First-principles data

| formula | case | theory | remark | log10 of the net turnover frequency in s⁻¹ at 150 °C, neglecting competing reactions | log10 of the net turnover frequency in s⁻¹ at 250 °C, neglecting competing reactions | log10 of the net turnover frequency in s⁻¹ at 350 °C, neglecting competing reactions |
|---|---|---|---|---|---|---|
| clean W(110) surface | reaction HfCl4 → HfCl3* + Cl* at a full inhibitor layer of (dimethylamino)trimethylsilane (bound by SiMe3(NMe2) → SiC5H14N* + ½ H2; 2.0 per nm²), at a gas pressure of 10 Pa, in a 1.48 nm² simulation cell | transition-state theory on optB88-vdW//r2SCAN+rVV10 | not checked against measurements; from a constrained structure, not a true saddle; the inhibitors move aside, over an unknown barrier; the product can fall back, so it assumes a further step that takes 1 s; the rate leaves out the wait in a deeper state, so may be far too fast; the top may be a constrained point on the way into the layer; with estimated vibrations | -1.5 | -1.8 | -3.6 |